Compound	Symmetry	Method	Remark	Result
BaPdZn₃	Pm-3m	DFT (PBEsol)	-	atomic volume 22.9 Å³ per atom
BaPd2Si	P63/mmc	PET-OMAD-S (machine-learned potential)	without LO-TO splitting	maximum zone-center phonon frequency (no LO-TO splitting) 293 cm-1